{"formula": "LiAuSi2", "sg": "P-6m2", "xc": "LDA", "formation energy per atom [eV atom⁻¹]": 0.6}
{"formula": "TiCd2Sn", "sg": "#123", "xc": "LDA", "formation energy per atom [eV atom⁻¹]": -0.1}
{"formula": "Sc2InSb", "sg": "#166", "xc": "r2SCAN", "formation energy per atom [eV atom⁻¹]": -0.7}
{"formula": "TaVGe", "sg": "#74", "xc": "r2SCAN", "formation energy per atom [eV atom⁻¹]": -0.3}
{"formula": "TlAgS", "sg": "#187", "xc": "r2SCAN", "formation energy per atom [eV atom⁻¹]": -0.3, "observed": "TlAgS (phase not stated): formation enthalpy -73.3 kJ/mol (298 K, EMF)"}
{"formula": "zinc silicon nitride", "sg": "#166", "xc": "PBEsol+D3(BJ)", "remark": "doubtful: it includes the strain energy of another functional's geometry", "formation energy per atom [eV atom⁻¹]": -0.6}
{"formula": "La2NiCu3", "sg": "Pmm2", "xc": "r2SCAN", "formation energy per atom [eV atom⁻¹]": -0.2}
{"formula": "Cr2Ga", "sg": "I4/mmm", "xc": "PBEsol", "formation energy per atom [eV atom⁻¹]": -0.1}
{"formula": "Y3FeSb", "sg": "#221", "xc": "LDA", "formation energy per atom [eV atom⁻¹]": -0.3}
{"formula": "Rb2HfCl2Br4", "sg": "#12", "xc": "LDA", "remark": "doubtful: it includes the strain energy of another functional's geometry", "formation energy per atom [eV atom⁻¹]": -2.0}
{"formula": "Mg2In3GaO8", "sg": "#166", "xc": "PBEsol", "formation energy per atom [eV atom⁻¹]": -2.0}
{"formula": "Li2AcBSe4", "sg": "#121", "xc": "r2SCAN", "formation energy per atom [eV atom⁻¹]": -1.3}
{"formula": "NaRb2TlI6", "sg": "#148", "xc": "r2SCAN", "formation energy per atom [eV atom⁻¹]": -1.2}
{"formula": "TiWPtAl3", "sg": "Amm2", "xc": "r2SCAN+SOC", "remark": "doubtful: it includes the strain energy of another functional's geometry", "formation energy per atom [eV atom⁻¹]": -0.5}
{"formula": "NbTiN", "sg": "#157", "xc": "vdW-DF-cx", "remark": "doubtful: it includes the strain energy of another functional's geometry", "formation energy per atom [eV atom⁻¹]": -1.4}
{"formula": "Hf2MoRu", "sg": "#123", "xc": "PBEsol", "formation energy per atom [eV atom⁻¹]": -0.4}
{"formula": "LaAg2HgSi", "sg": "#107", "xc": "PET-OMat-S (machine-learned potential)", "formation energy per atom [eV atom⁻¹]": -0.3}
{"formula": "Cd4SeTe3", "sg": "#6", "xc": "r2SCAN", "formation energy per atom [eV atom⁻¹]": -0.6}
{"formula": "NbReS3Se", "sg": "#156", "xc": "SCAN+rVV10", "remark": "doubtful: the cell isn't fully relaxed", "formation energy per atom [eV atom⁻¹]": -0.7}
{"formula": "Au3TaS4", "sg": "#215", "xc": "r2SCAN", "formation energy per atom [eV atom⁻¹]": -0.4}
{"formula": "magnesium silver antimonide", "sg": "#186", "xc": "LAK", "remark": "doubtful: it includes the strain energy of another functional's geometry", "formation energy per atom [eV atom⁻¹]": -0.1}
{"formula": "LiZnGe", "sg": "F-43m", "xc": "rev-vdW-DF2", "formation energy per atom [eV atom⁻¹]": 0.1}
{"formula": "LaAg3Ga", "sg": "#107", "xc": "PBEsol", "formation energy per atom [eV atom⁻¹]": -0.3}
{"formula": "InGa3SbAs3", "sg": "#6", "xc": "PBEsol", "formation energy per atom [eV atom⁻¹]": -0.2}